When zinc blende gallium(III) arsenide in F4̄3m ((001) biaxial strain, ε = -2.4%) is calculated with PBE+D2 (remark: doubtful), the direction-averaged in-plane stress σip (positive for tension) is -3.282 GPa.